Calculated properties

formula  system  functional  remark  result
gaseous TaO(OMe)2  name: dimethoxooxotantalum  G0W0@ωB97X-D3(BJ)//ωB97X-D3(BJ)  not checked against measurements  electron binding energy of occupied level 7, numbered downward from the highest with degenerate levels taken together 15.9 eV; electron binding energy of occupied level 8, numbered downward from the highest with degenerate levels taken together 16.1 eV; electron binding energy of occupied level 9, numbered downward from the highest with degenerate levels taken together 16.4 eV; electron binding energy of occupied level 10, numbered downward from the highest with degenerate levels taken together 22.5 eV; electron binding energy of occupied level 11, numbered downward from the highest with degenerate levels taken together 26.6 eV; electron binding energy of occupied level 12, numbered downward from the highest with degenerate levels taken together 30.8 eV
amorphous In-Zn oxide (In:Zn = 1:2)  In atom (neighbours O at 2.05, 2.13, 2.14, 2.17 and 2.26 Å; nearest metal Zn at 3.18 Å; 2.47 Å from the defect) at interstitial H (charge +1; as a hydroxyl; nearest metals In at 2.5 Å, In at 2.5 Å, In at 2.6 Å, In at 2.7 Å and In at 3.5 Å)  LAK on r²SCAN geometries  such values missed their lab check, which had only other elements; a learned potential made the glass; includes a lasting rearrangement of the glass  ¹¹⁵In quadrupolar coupling constant C_Q 119 MHz; EFG asymmetry parameter η 0.77
Be_Ti substitutional defect in amorphous TiB₂  site average  DFT (r2SCAN)  not checked against measurements; a learned potential made the glass; some hops end in hardly any well; sites were chosen for an easy hop of the host's atom  barrier to jump into a neighbouring Ti vacancy 0.49 eV
amorphous indium gallium zinc oxide with an atomic ratio of In:Ga:Zn = 2:1:1  nearest metal to an H on metal at interstitial H (charge -1)  LAK ΔSCF on r²SCAN geometries  not checked against measurements; a learned potential made the glass; some sites include a lasting rearrangement of the glass; most sites probably have a lower form  site-to-site variation (1σ) in the Ga 2p core-level shift across the 8 sites where the atom in question is Ga 0.33 eV